First-principles data

Task: estimate the transition-state theory on HSE06-D3(BJ)//r2SCAN+rVV10 result for the reaction H* + H* → H2(g) (recombinative desorption) at two bonded surface atoms (Ga-H and N-H) on otherwise clean GaN(10-10), with one Si atom in the nearest like top site that isn't bonded to the site (1.32 nm² cell) (remark: r2SCAN+rVV10 missed its lab check on barriers).
Answer: lg(k/s⁻¹) at 700 °C 0.9, lg(k/s⁻¹) at 900 °C 3.1 and lg(k/s⁻¹) at 1100 °C 4.6

Q: What does DFT-r2SCAN give for a regular Ge-Ge bond near the GeO₂/Ge(001) interface with 2 F atoms added (at a depth of 1.1 Å in the Ge from interface 1) (remark: one site in one model; shallow levels aren't counted)?
A: The q for all E_F within the Ge band gap is 0.00 e.